formula  symmetry  case  theory  remark  net magnetic moment μ [μB/atom]
CoNi2Ga  P4/mmm  -3% uniaxial strain along [001]  PBEsol  -  0.48
Co2NiAl  P4/mmm  -1% uniaxial strain along [110]  r2SCAN+rVV10  -  0.78
tetragonal H5 K2 Mn1  #123  -  HSE06  not the ground state  0.00
cubic Mn1 Sn1  #198  -  r2SCAN  -  1.77
cubic Pt1 V1  #221  lattice fixed to that of VRu  r2SCAN  -  1.23
rhombohedral Cu3 Ni4  #146  lattice fixed to that of Pt4Cu3  rMS-RPBEl  -  0.35
tetragonal Co2 Ga1 Sc3  #123  -2.4% axial strain in the [001] direction  LDA  -  0.09
monoclinic S8 Ti1 V2 Zr1  #12  -  r2SCAN  -  0.17